Calculated properties

crystal & functional & remark & result \\
\hline
one K atom on free-standing graphene with a divacancy whose 4 rim atoms are replaced by N and O in turn & RPBE on r2SCAN+rVV10 geometries & not checked against measurements; the top is a crossing of two electronic states & through-sheet diffusion barrier from where the atom lands 3.99 eV \\
single Ag atom on suspended pristine single-layer h-BN, 6% biaxial tension applied & rev-vdW-DF2 on r2SCAN+rVV10 geometries & not checked against measurements & through-sheet diffusion barrier from where the atom lands 6.32 eV \\
W adatom on freestanding N-doped divacancy graphene with 4 N atoms substituted at the vacancy edge & rev-vdW-DF2 on r2SCAN+rVV10 geometries & not checked against measurements; leaving the opening costs more & through-sheet diffusion barrier from where the atom lands 0.56 eV \\
single Ag atom on freestanding 1H-WSe$_2$ monolayer with an Se divacancy formed by removing the top and bottom Se atoms of one column & RPBE on r2SCAN+rVV10 geometries & not checked against measurements & through-sheet diffusion barrier from where the atom lands 3.58 eV \\
single Au adatom on free-standing pristine graphene under 6% biaxial tensile strain & HSE06+rVV10 on r2SCAN+rVV10 geometries & not checked against measurements & through-sheet diffusion barrier from where the atom lands 7.65 eV \\
one Pd atom on free-standing monolayer 1H-MoSe2 with two Se vacancies, one in each face and as close as they can be & r2SCAN+rVV10 & not checked against measurements & through-sheet diffusion barrier from where the atom lands 2.56 eV \\
one Zn atom on free-standing pristine monolayer 1H-MoSe2 & rev-vdW-DF2 on r2SCAN+rVV10 geometries & not checked against measurements & through-sheet diffusion barrier from where the atom lands 3.78 eV \\
one Cr atom on free-standing pristine monolayer 1H-WS2 & HSE06+rVV10 on r2SCAN+rVV10 geometries & not checked against measurements; assumes that the spin changes freely & through-sheet diffusion barrier from where the atom lands 4.26 eV \\
Ta adatom on free-standing 1H-WS$_2$ monolayer with a WS_3 vacancy cut from the upper face, one W removed with three of its S neighbours & RPBE on r2SCAN+rVV10 geometries & not checked against measurements; leaving the opening costs more; this method shows no barrier at that structure & through-layer migration barrier for an atom landing on the upper face, relative to its landing site -0.02 eV \\
one W adatom on free-standing monolayer 1H-MoS$_2$ carrying a columnar O double substitution of S & r2SCAN+rVV10 & not checked against measurements & through-sheet diffusion barrier from where the atom lands 3.66 eV \\
free-standing monolayer 1T-PtSe$_2$ with one Pt vacancy and one adsorbed Y atom & rev-vdW-DF2 on r2SCAN+rVV10 geometries & not checked against measurements; may not be converged; the atom pulls one of the sheet's from its place; a trap on the path costs more to leave; leaving the opening costs more & through-layer migration barrier for an atom landing on the upper face, relative to its landing site 3.56 eV; through-layer migration barrier for an atom landing on the lower face, relative to its landing site 1.17 eV \\
one Cu adatom on free-standing graphene with a H-saturated four-atom hole (one C and its three neighbours removed), one H per each of 6 edge atoms & RPBE on r2SCAN+rVV10 geometries & not checked against measurements & through-sheet diffusion barrier from where the atom lands 0.97 eV \\